Calculated properties

orthorhombic perovskite AgNbO₃ (Pbcm) by r2SCAN shifted to the HSE06 gap -> optical absorption edge at 1 μm⁻¹ (direct transitions only) 3.24 eV, calculated absorption onset relative to the band gap 0.09 eV, optical absorption edge at 10 μm⁻¹ (direct transitions only) 3.79 eV, optical absorption coefficient for vertical transitions at a wavelength of 589 nm 0.00 per μm, ideal solar cell efficiency for a 0.5 μm thick absorber with direct absorption only 2.5 %
monoclinic KNpGeO₅ (C2/c) by r2SCAN shifted to the HSE06 gap -> optical absorption edge at 1 μm⁻¹ (direct transitions only) 3.34 eV, calculated absorption onset relative to the band gap 0.04 eV, optical absorption edge at 10 μm⁻¹ (direct transitions only) 5.04 eV, optical absorption coefficient for vertical transitions at a wavelength of 589 nm 0.00 per μm, ideal solar cell efficiency for a 0.5 μm thick absorber with direct absorption only 1.8 %
tetragonal KAgO (I4/mmm) by r2SCAN shifted to the HSE06 gap -> optical absorption edge at 1 μm⁻¹ (direct transitions only) 3.06 eV, calculated absorption onset relative to the band gap 0.12 eV, optical absorption edge at 10 μm⁻¹ (direct transitions only) 3.99 eV, optical absorption coefficient for vertical transitions at a wavelength of 589 nm 0.00 per μm, ideal solar cell efficiency for a 0.5 μm thick absorber with direct absorption only 3.5 %
tetragonal Na₄ThW₄O₁₆ (I4₁/a) by r2SCAN shifted to the HSE06 gap -> optical absorption edge at 1 μm⁻¹ (direct transitions only) 6.31 eV, calculated absorption onset relative to the band gap 0.10 eV, optical absorption edge at 10 μm⁻¹ (direct transitions only) 6.50 eV, optical absorption coefficient for vertical transitions at a wavelength of 589 nm 0.00 per μm, ideal solar cell efficiency for a 0.5 μm thick absorber with direct absorption only 0.0 %
hexagonal Ba₃Sr₄(BO₃)₃F₅ (P6₃mc) by r2SCAN shifted to the HSE06 gap -> optical absorption edge at 1 μm⁻¹ (direct transitions only) 6.66 eV, calculated absorption onset relative to the band gap 0.47 eV, optical absorption edge at 10 μm⁻¹ (direct transitions only) 7.37 eV, optical absorption coefficient for vertical transitions at a wavelength of 589 nm 0.00 per μm, ideal solar cell efficiency for a 0.5 μm thick absorber with direct absorption only 0.0 %
triclinic Ba₈Sr₃CaW₄O₂₄ (P1̄) by r2SCAN shifted to the HSE06 gap -> optical absorption edge at 1 μm⁻¹ (direct transitions only) 4.76 eV, calculated absorption onset relative to the band gap 0.40 eV, optical absorption edge at 10 μm⁻¹ (direct transitions only) 4.94 eV, optical absorption coefficient for vertical transitions at a wavelength of 589 nm 0.00 per μm, ideal solar cell efficiency for a 0.5 μm thick absorber with direct absorption only 0.0 %
rhombohedral K₃TeO₃F₃ (R3) by r2SCAN shifted to the HSE06 gap -> optical absorption edge at 1 μm⁻¹ (direct transitions only) 4.97 eV, calculated absorption onset relative to the band gap 0.24 eV, optical absorption edge at 10 μm⁻¹ (direct transitions only) 5.94 eV, optical absorption coefficient for vertical transitions at a wavelength of 589 nm 0.00 per μm, ideal solar cell efficiency for a 0.5 μm thick absorber with direct absorption only 0.0 %
tetragonal SrThV₂O₈ (I4̄m2) by r2SCAN shifted to the HSE06 gap -> optical absorption edge at 1 μm⁻¹ (direct transitions only) 4.78 eV, calculated absorption onset relative to the band gap 0.21 eV, optical absorption edge at 10 μm⁻¹ (direct transitions only) 5.16 eV, optical absorption coefficient for vertical transitions at a wavelength of 589 nm 0.00 per μm, ideal solar cell efficiency for a 0.5 μm thick absorber with direct absorption only 0.0 %
trigonal AgBiCr₂O₈ (P3̄m1) by r2SCAN shifted to the HSE06 gap -> optical absorption edge at 1 μm⁻¹ (direct transitions only) 3.20 eV, calculated absorption onset relative to the band gap 0.21 eV, optical absorption edge at 10 μm⁻¹ (direct transitions only) 3.32 eV, optical absorption coefficient for vertical transitions at a wavelength of 589 nm 0.00 per μm, ideal solar cell efficiency for a 0.5 μm thick absorber with direct absorption only 2.7 %
Zn2(O2)F4 (C2/m) by r2SCAN+rVV10 shifted to the HSE06 gap -> optical absorption edge at 1 μm⁻¹ (direct transitions only) 4.86 eV, calculated absorption onset relative to the band gap 0.15 eV, optical absorption edge at 10 μm⁻¹ (direct transitions only) 5.15 eV, optical absorption coefficient for vertical transitions at a wavelength of 589 nm 0.00 per μm, ideal solar cell efficiency for a 0.5 μm thick absorber with direct absorption only 0.0 %
trigonal KAgAl₂Br₈ (P3̄) by r2SCAN+rVV10 shifted to the HSE06 gap -> optical absorption edge at 1 μm⁻¹ (direct transitions only) 5.26 eV, calculated absorption onset relative to the band gap 0.83 eV, optical absorption edge at 10 μm⁻¹ (direct transitions only) 5.92 eV, optical absorption coefficient for vertical transitions at a wavelength of 589 nm 0.00 per μm, ideal solar cell efficiency for a 0.5 μm thick absorber with direct absorption only 0.0 %
rhombohedral SrCrCmZrO₆ (R3m) by r2SCAN+U shifted to the HSE06 gap -> optical absorption edge at 1 μm⁻¹ (direct transitions only) 4.87 eV, calculated absorption onset relative to the band gap 0.38 eV, optical absorption edge at 10 μm⁻¹ (direct transitions only) 6.01 eV, optical absorption coefficient for vertical transitions at a wavelength of 589 nm 0.00 per μm, ideal solar cell efficiency for a 0.5 μm thick absorber with direct absorption only 0.0 %